DFT results

amorphous GaZnO_x (Ga/Zn = 1/2), O atom (bonded to 1 Ga and 3 Zn; 3.99 Å from the defect) (the higher in coupling of 2 such) at an O vacancy (charge +2; the missing O was bonded to 2 Ga and 1 Zn; nearest metals Zn at 2.8 Å, Ga at 2.9 Å, Ga at 3.0 Å, Zn at 3.0 Å and Ga at 3.3 Å); r²SCAN (remark: such values missed their lab check; a learned potential made the glass; includes a lasting rearrangement of the glass); quadrupole coupling C_Q of ¹⁷O: 3.02 MHz; field-gradient asymmetry η: 0.34
amorphous GaZnO_x (Ga/Zn = 5/1), O atom (bonded to 2 Ga and 1 Zn; 3.43 Å from the defect) at an O vacancy (charge +2; the missing O was bonded to 3 Ga; nearest metals Ga at 2.3 Å, Ga at 2.3 Å, Ga at 2.9 Å, Ga at 3.0 Å and Zn at 3.3 Å); r²SCAN (remark: such values missed their lab check; a learned potential made the glass; includes a lasting rearrangement of the glass); quadrupole coupling C_Q of ¹⁷O: 6.03 MHz; field-gradient asymmetry η: 0.39